Simulation summary

Calculations on a nanosheet of NiO (uniaxial strain of +2.4% in the sheet plane, transverse to the shortest primitive vector) with MS2 yield a vacuum work function of 4.44 eV.
Calculations on a nanosheet of ReWO₆ (keeping the WMoO₆ lattice) with DFT-PBE (remark: doubtful) yield a vacuum work function of 5.71 eV.
With DFT-PBE, we obtain for a nanosheet of SnZrSe₄ a vacuum work function of 5.89 eV.
With DFT-PBEsol, we obtain for a nanosheet of Nb₂PdSe₆ (keeping the PdNb₂S₆ lattice) a vacuum work function of 5.05 eV.
Calculations on a nanosheet of TaS₂ with DFT (LDA) yield a vacuum work function of 6.15 eV.
Calculations on a nanosheet of GeSSe with DFT (LDA) (remark: doubtful) yield a vacuum work function of 6.00 eV.
With rSCAN, we obtain for a sheet of MoReTe4 a vacuum work function of 4.60 eV.
With DFT (r2SCAN), we obtain for a sheet of GeSc2Te4 (remark: doubtful) a vacuum work function of 4.87 eV.
With BLYP, we obtain for a nanosheet of GaAgSSe (remark: doubtful) a vacuum work function of 4.84 eV.
With DFT-PBEsol, we obtain for a nanosheet of NbSSe (remark: doubtful) a vacuum work function of 5.69 eV.